Simulation summary

SiO2 on Si0.5Ge0.5(001) strained to Si, Si dangling bond (backed by two Si and one Ge, a model of the Pb1 centre) near the interface, 1.0 Å into the Si0.5Ge0.5 from interface 1 by DFT-HSE06 (remark: one site in one model; one charge is only metastable; this method failed its lab check on Si and SiC) → vertical level above valence band of Si0.5Ge0.5 (charge +1 to 0) 0.01 eV, relaxation energy after the vertical transition (charge +1 to 0) 0.36 eV, mass-weighted displacement ΔQ between the charge states (+1/0) 3.1 amu^½ Å